DFT results

DFT (LDA) run on CdI2-type PtSe2, ε_biax = -0.75% in the (0001) plane (remark: without LO-TO splitting) finished: top zone-centre optical mode = 223 cm⁻¹
DFT-PBEsol run on NbMoN2 (P-3m1, #164) (remark: without LO-TO splitting) finished: top zone-centre optical mode = 611 cm⁻¹
DFT-PBE run on SnGeSi2O8 (C2, #5) (remark: without LO-TO splitting) finished: top zone-centre optical mode = 1059 cm⁻¹
GFN1-xTB (tight binding) run on Ga5ScN6 (R3) (remark: without LO-TO splitting) finished: top zone-centre optical mode = 522 cm⁻¹